PBEsol on r2SCAN geometries predicts that rhodium hopping between interstitial positions in cubic Nb (space group Im-3m, no. 229) (remark: the same calculation in r2SCAN missed its lab check) has a highest saddle-point energy relative to the substitutional solute of 3.73 eV.
optB86b-vdW on r2SCAN geometries predicts that Fe migration by the interstitial mechanism in Ta (space group Im-3m) (remark: the same calculation in r2SCAN missed its lab check) has a highest saddle-point energy relative to the substitutional solute of 2.78 eV.
r2SCAN meta-GGA predicts that lithium hopping between interstitial positions in hexagonal Zr (space group P63/mmc, no. 194) (remark: this method missed its lab check) has a highest saddle-point energy relative to the substitutional solute of 1.78 eV.
RPBE on r2SCAN geometries gives rhodium hopping between interstitial positions in cubic W (space group Pm-3n, no. 223) (remark: the same calculation in r2SCAN missed its lab check) a highest saddle-point energy relative to the substitutional solute of 6.84 eV.